First-principles data

At the r2SCAN level, the (10-10) surface of KFeMo2O8 (space group P-3m1) (4.9 Å film) shows an electron affinity of 5.3 eV.

According to PBEsol+DMFT, a free-standing 2D crystal of WMo2O8 (space group P-3m1) (2L) has a largest lasting moment of a d shell in the paramagnet of 0.120 μB, a largest instantaneous moment of a d shell of 1.599 μB and a mass enhancement of the quasiparticles of 1.077.

According to r2SCAN, Cu-site Co (Co_Cu) in MoCuAl4 (space group P4/mmm) (1/4 substitution) has a lattice constant a of 3.958 Å, a lattice constant c of 6.467 Å, a mean distance from the doped site to its 8 nearest neighbours of 2.409 Å and a change in volume per atom of -0.741 %.

According to PBEsol, Hf3Ti2NbCoSb2 (space group Amm2) has a density of states within about 0.4 eV of the Fermi level of 0.746 states/eV per atom, a shear modulus (Hill average) of 74.45 GPa, a Young's modulus (Hill average) of 190.0 GPa, a highest zone-centre vibration of the computed cell of 240.4 cm⁻¹, an energy of mixing from Hf3Ti3CoSb2 and Hf3Nb3CoSb2 in the P-62m structure of -5.749 meV/atom and a Poisson's ratio (Hill average) of 0.276.